bare amorphous InGaZnO4, surface Zn atom (bonded to 3 O, and to Cl of the adsorbate; 1.6 Å below the adsorbate-free surface's top heavy atom) beside intact adsorbed AlMe2Cl, coverage 0.86 per nm²
functional: HSE06 ΔSCF on r2SCAN+rVV10 geometries
remark: its lab check passed, but had no case like this; one small patch, and a learned potential made the glass; at best metastable, as a reacted form is lower
core-level Zn 2p3/2 binding-energy shift (relative to the substrate's own line): 0.36 eV